Simulation summary

| Formula | Space group | Case | Theory | Result |
|---|---|---|---|---|
| MnCo3Ga4(110) | P4/mmm, no. 123 | 3.9 Å thick film | HSEsol | density of states within about 0.2 eV of the Fermi level 0.219 states/eV per atom; spin polarisation near the Fermi level 3.84 %; largest spin moment on one atom 4.148 μB |
| full-Heusler ScPd2Pb(110) | - | 7.0 Å thick film | DFT (PBEsol) | density of states within about 0.2 eV of the Fermi level 0.511 states/eV per atom |
| TaMn2Si(110) | Fm-3m, no. 225 | 6.2 Å thick film | HISS | density of states within about 0.2 eV of the Fermi level 0.278 states/eV per atom; spin polarisation near the Fermi level -58.30 %; largest spin moment on one atom 3.604 μB |
| TaRhGe(010) | Pnma, no. 62 | 3.8 Å thick film | rev-vdW-DF2 | density of states within about 0.2 eV of the Fermi level 0.860 states/eV per atom |
| TiRh2Al3 | - | (110) slab, ~8 Å thick, indexed on the ordered crystal's axes | HSE06 hybrid DFT | density of states within about 0.2 eV of the Fermi level 0.440 states/eV per atom |
| Cu8In(110) | I4/mmm, no. 139 | 11.0 Å thick film | HSE06 hybrid DFT | density of states within about 0.2 eV of the Fermi level 0.249 states/eV per atom |
| orthorhombic perovskite SrNbO3(100) | - | 8.5 Å thick film | r2SCAN+rVV10 | density of states within about 0.2 eV of the Fermi level 0.407 states/eV per atom |
| IrNi3B2 | - | (100) slab, slab thickness ca. 11 Å, Miller indices {111} in the underlying cubic lattice, Co substitution at the outermost Ir positions | r2SCAN meta-GGA | density of states within about 0.2 eV of the Fermi level 0.460 states/eV per atom; spin polarisation near the Fermi level -7.51 %; largest spin moment on one atom 1.750 μB |
| Pt2Ag3(001) | P42/m, no. 84 | 8.0 Å thick film | HSE06 hybrid DFT | density of states within about 0.2 eV of the Fermi level 0.412 states/eV per atom |
| Ni3Sn(100) | I4/mmm, no. 139 | 3.8 Å thick film | HSE06 hybrid DFT | density of states within about 0.2 eV of the Fermi level 0.543 states/eV per atom |
| La2HfZrPt2(001) | Ibam, no. 72 | 4.7 Å thick film | HSE06 hybrid DFT | density of states within about 0.2 eV of the Fermi level 0.895 states/eV per atom |
| Nb2Cu(101) | I4/mcm, no. 140 | 9.5 Å thick film | DFT (PBEsol) | density of states within about 0.2 eV of the Fermi level 1.155 states/eV per atom |